DFT results

amorphous ternary oxide containing indium and zinc in a mole ratio of 1 to 5, Zn atom (bonded to 4 O at 1.94 to 2.01 Å), pristine, quenched model 4 | r2SCAN with semicore states (remark: such values missed their lab check; a learned potential made the glass) | ⁶⁷Zn NMR quadrupolar coupling parameter C_Q 22.1 MHz
amorphous In-Zn oxide (In:Zn = 1:2), Zn atom (with a share of the trapped electrons; neighbours O at 1.96, 1.99 and 2.00 Å; nearest metal Zn at 2.72 Å; 3.24 Å from the defect) at an O vacancy holding one H (charge -1; as H on metal; the missing O was bonded to 2 In and 2 Zn; nearest metals Zn at 1.9 Å, In at 2.1 Å, In at 2.3 Å, Zn at 2.7 Å and Zn at 3.2 Å) | HSE06 on r2SCAN geometries (remark: such values missed their lab check; a learned potential made the glass; it may ionize in a larger cell; metals trap two of the electrons, and in HSE06 such forms are almost never as stable as charge +1) | ⁶⁷Zn NMR quadrupolar coupling parameter C_Q -7.0 MHz | asymmetry parameter η of the electric field gradient tensor 0.33
amorphous ternary oxide containing gallium and zinc in a mole ratio of 1 to 5, Zn atom (bonded to 4 O; 3.29 Å from the defect) at interstitial H (charge +1; as a hydroxyl; nearest metals Zn at 2.4 Å, Zn at 2.4 Å, Zn at 2.5 Å, Zn at 2.5 Å and Zn at 2.7 Å) | LAK on r2SCAN geometries (remark: such values missed their lab check; a learned potential made the glass; the sign means little, as η is near 1) | ⁶⁷Zn NMR quadrupolar coupling parameter C_Q -25.0 MHz
amorphous In-Ga-Zn-O (In:Ga:Zn = 2:1:3), Zn atom (bonded to 4 O at 1.93 to 2.16 Å), pristine, quenched model 4 | r2SCAN with semicore states (remark: such values missed their lab check; a learned potential made the glass) | ⁶⁷Zn NMR quadrupolar coupling parameter C_Q 22.7 MHz